First-principles data

compound	system	theory	remark	result
gaseous TiOF	name: fluorooxotitanium	B2GP-PLYP-D3(BJ)//ωB97X-D3(BJ)	not checked against measurements; a ground state's spin is unsure	adiabatic electron affinity 1.34 eV; anion vertical detachment energy 1.36 eV
gaseous HNSi	name: iminosilylene	CCSD(T)//ωB97X-D3(BJ)	more diffuse functions might bind the anion more; the ion is at best metastable	adiabatic electron affinity -0.23 eV
gaseous Mo(NCMe)	name: (acetonitrile)molybdenum	PBE0-D3(BJ)//ωB97X-D3(BJ)	not checked against measurements; a ground state's spin is unsure	adiabatic electron affinity 0.65 eV; anion vertical detachment energy 0.69 eV
gaseous Se(NMe2)2	name: bis(dimethylamido)selenium	CCSD(T)//ωB97X-D3(BJ)	not checked against measurements; the ion is at best metastable	adiabatic electron affinity -0.01 eV; anion vertical detachment energy 1.29 eV
gaseous CF2Br2	name: dibromodifluoromethane	PBE0-D3(BJ)//ωB97X-D3(BJ)	not checked against measurements	adiabatic electron affinity 1.27 eV; anion vertical detachment energy 3.01 eV
gaseous TeOCl2	name: dichlorooxotellurium	B2GP-PLYP-D3(BJ)//ωB97X-D3(BJ)	-	adiabatic electron affinity 2.71 eV
gaseous Rh(CO)(N2)	name: carbonyl(dinitrogen)rhodium	CCSD(T)//ωB97X-D3(BJ)	not checked against measurements; a large triples correction	adiabatic electron affinity 1.70 eV
gaseous (CH3)2CHNCNCH(CH3)2	-	ωB97M-V//ωB97X-D3(BJ)	not checked against measurements; the ion is at best metastable	adiabatic electron affinity -0.45 eV
gaseous Ti(NH2)3	name: triamidotitanium	PBE0-D3(BJ)//ωB97X-D3(BJ)	not checked against measurements; a ground state's spin is unsure; more diffuse functions might bind the anion more; the ion is at best metastable	adiabatic electron affinity -0.21 eV; anion vertical detachment energy 0.14 eV
gaseous TeOBr	name: bromooxotellurium	r²SCAN-D4//ωB97X-D3(BJ)	not checked against measurements; a ground state's spin is unsure	adiabatic electron affinity 2.11 eV; anion vertical detachment energy 2.13 eV
gaseous Si(nPr)F2	name: difluoro(propyl)silicon	PBE0-D3(BJ)//ωB97X-D3(BJ)	this method's mean absolute error is over its lab check's limit	adiabatic electron affinity 1.51 eV
gaseous N2F2	name: difluorodiazene	PBE0-D3(BJ)//ωB97X-D3(BJ)	not checked against measurements	adiabatic electron affinity (the anion is in loosely held pieces) 3.22 eV; anion vertical detachment energy (the anion is in loosely held pieces) 4.58 eV
gaseous ZnMe(tBu)	name: (tert-butyl)(methyl)zinc	ωB97M-V//ωB97X-D3(BJ)	not checked against measurements; more diffuse functions might bind the anion more; the ion is at best metastable	adiabatic electron affinity -0.41 eV; anion vertical detachment energy 0.17 eV
gaseous SeH(SiMe3)	name: hydrido(trimethylsilyl)selenium	B2GP-PLYP-D3(BJ)//ωB97X-D3(BJ)	not checked against measurements; the ion is at best metastable	adiabatic electron affinity (the anion is in loosely held pieces) -0.57 eV; anion vertical detachment energy (the anion is in loosely held pieces) 1.65 eV
gaseous ZrCpCl	name: chloro(cyclopentadienyl)zirconium	B2GP-PLYP-D3(BJ)//ωB97X-D3(BJ)	not checked against measurements; a ground state's spin is unsure	adiabatic electron affinity 0.71 eV; anion vertical detachment energy 0.75 eV
gaseous iPrCp	name: isopropylcyclopentadienyl radical	CCSD(T)//ωB97X-D3(BJ)	-	adiabatic electron affinity 1.77 eV